Computed values

amorphous SiO2 surface with an OH density of 4.1 nm⁻², reaction O-H* + Mo(MeCp)(CO)2(NO) → O-Mo(CO)2(NO)* + MeCpH (Mo(MeCp)(CO)2(NO) = dicarbonyl(methylcyclopentadienyl)(nitrosyl)molybdenum) at a full inhibitor layer of acetic acid (bound by AcOH + OH* → C2H3O2* + H2O; 3.4 per nm²), less one molecule per cell,, 1.45 nm² cell, gas at 10 Pa by transition-state theory on optB88-vdW//r²SCAN+rVV10 (remark: not checked against measurements; a higher saddle may lie on the way; an unconfirmed saddle; one patch of a glass that a learned potential made; the slab has a lower form; with estimated vibrations) -> log10 of the net rate per site in s⁻¹ at 150 °C, for this reaction in the absence of competing ones -9.5, log10 of the net rate per site in s⁻¹ at 250 °C, for this reaction in the absence of competing ones -8.0, log10 of the net rate per site in s⁻¹ at 350 °C, for this reaction in the absence of competing ones -6.9
bare Mo(110), reaction MoO2Cl2 → MoO2Cl2* (between the inhibitors) at a full inhibitor layer of 1-octanethiol (bound by OctSH → C8H17S* + ½ H2; 5.9 per nm²), less one molecule per cell,, 1.54 nm² cell by optB88-vdW//r²SCAN+rVV10 (remark: not checked against measurements; the reference layer relaxed to a lower form) -> ΔEr for forming the adsorbed products from the non-interacting reactants -2.80 eV
amorphous HfO2 surface with an OH density of 6.7 nm⁻², reaction O-H* + HfCpCl3 → O-Hf(C5H5)Cl2* + HCl (HfCpCl3 = trichloro(cyclopentadienyl)hafnium) at a full inhibitor layer of aniline (bound by aniline + OH* → C6H6N* + H2O; 4.2 per nm²), less one molecule per cell,, 1.19 nm² cell, gas at 10 Pa by transition-state theory on HSE06-D3(BJ)//r²SCAN+rVV10 (remark: not checked against measurements; from a constrained structure, not a true saddle; one patch of a glass that a learned potential made; other bonds change too; the true top may be higher; with estimated vibrations) -> log10 of the net rate per site in s⁻¹ at 150 °C, for this reaction in the absence of competing ones -5.4, log10 of the net rate per site in s⁻¹ at 250 °C, for this reaction in the absence of competing ones -5.0, log10 of the net rate per site in s⁻¹ at 350 °C, for this reaction in the absence of competing ones -4.6
native cobalt oxide, modelled as wurtzite CoO(0001) with 5.7 bridging OH/nm², reaction O-[C6H11]* + Ru(EtCp)2 → O-Ru(EtCp)* + [C6H11]EtCp (Ru(EtCp)2 = bis(ethylcyclopentadienyl)ruthenium) at a full inhibitor layer of 3-hexyne (bound by hexyne + H* → C6H11*; 2.8 per nm²), 1.40 nm² cell by HSE06-D3(BJ)//r²SCAN+rVV10 (remark: not checked against measurements; from a constrained structure, not a true saddle) -> transition-state energy referenced to the reactants at infinite separation 6.33 eV, energy barrier with respect to the adsorbed state 6.99 eV
Ru(0001) (clean surface), reaction C3H4F3S* → C3H3F3 + SH* at a full inhibitor layer of CF3C2H4SH (bound by CF3C2H4SH → C3H4SF3* + ½ H2; 5.7 per nm²), 1.57 nm² cell by transition-state theory on r²SCAN+rVV10 (remark: this method missed its lab check on layers' densities and losses; with estimated vibrations) -> Arrhenius activation energy for the forward reaction (250 °C) 1.94 eV, common logarithm of the preexponential factor (in s⁻¹) of the forward rate constant at 250 °C 13.2, log10 of the forward reaction rate constant in s⁻¹, T = 250 °C -5.5, log10(k_rev/s⁻¹) at 250 °C 8.2
Pt(111) (clean surface), reaction C2H5O* + H2O → EtOH + OH* at a full inhibitor layer of ethanol (bound by EtOH → C2H5O* + ½ H2; 4.2 per nm²), 1.67 nm² cell, gas at 10 Pa by transition-state theory on rev-vdW-DF2//r²SCAN+rVV10 (remark: r2SCAN+rVV10 missed its lab check on layers' densities and losses; other bonds change too) -> Arrhenius parameter Ea for the rate constant from the adsorbed state at 250 °C 1.27 eV, log10[k(250 °C)/s⁻¹] for the adsorbed precursor state reacting 1.1, log10(k_rev/s⁻¹) at 250 °C 5.6, Arrhenius-form activation energy for release of the gaseous product from the surface at 250 °C 0.63 eV, decadic logarithm of the rate constant for release of the gaseous product from the surface in s⁻¹ at 250 °C 10.7, log10 of the probability of reaction per gas-surface collision at 250 °C -10.0
amorphous Si3N4 film surface with NH2 and NH site densities of 4.3 and 4.3 nm⁻², respectively, reaction [C5H7O2]* + Ru(PhEt)(Et-chd) → [C5H7O2]Ru(PhEt)* + Et-chd (Ru(PhEt)(Et-chd) = (1-ethyl-1,4-cyclohexadiene)(ethylbenzene)ruthenium) at a full inhibitor layer of acetylacetone (enol) (bound by Hacac + NH2* → C5H7O2* + NH3; 3.4 per nm²), 1.16 nm² cell, gas at 10 Pa by transition-state theory on optB88-vdW//r²SCAN+rVV10 (remark: not checked against measurements; from a constrained structure, not a true saddle; its edge-sharing tetrahedra may be unusually reactive; one patch of a glass that a learned potential made; the products lie above the transition state; the slab has a lower form; with estimated vibrations) -> log10 of the probability of reaction per gas-surface collision at 250 °C -19.0
Cu(111) (clean surface), reaction C2H5S2* → C2H4S + SH* at a full inhibitor layer of 1,2-ethanedithiol (bound by ethanedithiol → C2H5S2* + ½ H2; 6.1 per nm²), 1.48 nm² cell by r²SCAN+rVV10 (remark: this method missed its lab check on layers' densities and losses; its electronic state is in doubt) -> reaction barrier 1.80 eV
bare TiN(100) slab, reaction [CH3O3S]* + Mo(CO)6 → [CH3O3S]Mo(CO)5* + CO at a full inhibitor layer of methanesulfonic acid (bound by MeSO3H → CH3SO3* + ½ H2; 5.6 per nm²), less one molecule per cell,, 1.78 nm² cell, gas at 10 Pa by transition-state theory on rev-vdW-DF2//r²SCAN+rVV10 (remark: not checked against measurements; with estimated vibrations) -> log10 of the net rate per site in s⁻¹ at 150 °C, for this reaction in the absence of competing ones -11.2, log10 of the net rate per site in s⁻¹ at 250 °C, for this reaction in the absence of competing ones -9.5, log10 of the net rate per site in s⁻¹ at 350 °C, for this reaction in the absence of competing ones -8.2
Si(100)-(2×1), with one H on each dimer atom, carrying the product of Si-H* + Ru(C6H6)(chd) → Si-Ru(C6H6)(chd·H)*, reaction Ru(C6H6)(chd·H)* + H2 → Ru(chd·H)(H2)* + C6H6 (with the co-reactant's H-H bond parted), 1.18 nm² cell, gas at 10 Pa by transition-state theory on optB88-vdW//r²SCAN+rVV10 (remark: not checked against measurements; a higher saddle may lie on the way; a lower path may exist; with estimated vibrations) -> Arrhenius parameter Ea for the rate constant from the adsorbed state at 250 °C 0.88 eV, log10[k(250 °C)/s⁻¹] for the adsorbed precursor state reacting 2.9, log10 of the probability of reaction per gas-surface collision at 250 °C -9.3
hydroxylated rutile SnO2(110) carrying 4.7 terminal OH per nm² and 4.7 bridging OH per nm², reaction O-H* + Ru(tmm)(CO)3 → O-Ru(CO)3(tmm·H)* (Ru(tmm)(CO)3 = tricarbonyl(trimethylenemethane)ruthenium) at a full inhibitor layer of (dimethylamino)trimethylsilane (bound by SiMe3(NMe2) + H* → SiC3H9* + C2H7N; 2.3 per nm²), 1.29 nm² cell, gas at 10 Pa by transition-state theory on HSE06-D3(BJ)//r²SCAN+rVV10 (remark: not checked against measurements; from a constrained structure, not a true saddle; other bonds change too; sensitive to the slab's thickness; with estimated vibrations) -> Arrhenius parameter Ea for the rate constant from the adsorbed state at 250 °C 3.49 eV, log10[k(250 °C)/s⁻¹] for the adsorbed precursor state reacting -20.7, log10 of the probability of reaction per gas-surface collision at 250 °C -35.0
W(110) (clean surface), reaction Hf(NMe2)4 → Hf(NMe2)3* + NMe2* (Hf(NMe2)4 = tetrakis(dimethylamido)hafnium) at a full inhibitor layer of imidazole (bound by imidazole → C3H3N2* + ½ H2; 6.1 per nm²), less one molecule per cell,, 1.48 nm² cell by r²SCAN+rVV10 (remark: not checked against measurements; the inhibitors move aside, over an unknown barrier) -> transition-state energy referenced to the reactants at infinite separation 1.19 eV, energy barrier with respect to the adsorbed state 2.39 eV, transition-state destabilization by the inhibitor (positive if raised), inhibited minus uninhibited surface at their respective best sites 4.77 eV, ΔEr for forming the adsorbed products from the non-interacting reactants 0.86 eV
amorphous Al2O3 surface with an OH density of 7.2 nm⁻², inhibitor layer of trimethoxy(phenyl)silane (bound by SiPh(OMe)3 + H* → SiC8H11O2* + CH4O), 1.11 nm² cell by ωB97M-V//r²SCAN+rVV10 (remark: r2SCAN+rVV10 missed its lab check on layers' densities and losses; one patch of a glass that a learned potential made; sensitive to the site; the full layer is bonded otherwise than a lone molecule; the slab has a lower form) -> saturation coverage θ_sat (filled until no sites remain or further molecules gain over 0.7 eV less than the first) 2.7 molecules per nm²
amorphous MoO3 with 4.1 OH/nm² (model of the native oxide on Mo), tricarbonyl(trimethylenemethane)ruthenium adsorbed on a full inhibitor layer of ethanol (bound by EtOH + OH* → C2H5O* + H2O; 3.4 per nm²), 1.46 nm² cell, gas at 10 Pa by transition-state theory on HSE06-D3(BJ)//r²SCAN+rVV10 (remark: not checked against measurements; one patch of a glass that a learned potential made; with estimated vibrations) -> common logarithm of the fraction of sites occupied by the intact molecule at equilibrium at 250 °C, disregarding reactions -7.1
Cu2O(100) with 5.6 bridging OH per nm² (a model of copper's native oxide), carrying the product of O-H* + Mo(NMe2)4 → O-Mo(NMe2)3* + HNMe2, reaction Mo(NMe2)3* + H2 → MoH(NMe2)2* + HNMe2, 1.43 nm² cell by r²SCAN+rVV10 (remark: its electronic state is in doubt) -> atoms-in-molecules (AIM) charge of the reacting Mo atom at the transition state 1.90 e, atoms-in-molecules (AIM) charge of the reacting N atom at the transition state -1.16 e
amorphous WO3 with 4.1 OH/nm² (model of the native oxide on W), reaction C5H13O3Si* + H2 → C5H14O3Si + H* at a full inhibitor layer of trimethoxy(propyl)silane (bound by Si(nPr)(OMe)3 + H* → SiC5H13O2* + CH4O; 2.0 per nm²), 1.46 nm² cell by r²SCAN+rVV10 (remark: this method missed its lab check on layers' densities and losses; one patch of a glass that a learned potential made; the adsorbed and transition states count from slightly different forms of the surface; the reference surface relaxed to a lower form) -> energy barrier with respect to the adsorbed state 2.09 eV